DFT results

Crystal	Symmetry	Functional	Calculated energy band gap [eV]
tetragonal Mg₄ReN₅	I4, No. 79	DFT-HSE06	2.2